DFT results

crystal	symmetry	theory	remark	energy of mixing from FeRhGe and FeRhSi in the P-62m structure [meV/atom]
Fe3Rh3SiGe2	P-6	PBEsol	doubtful: the cell and its end members may not have kept one structure	6.049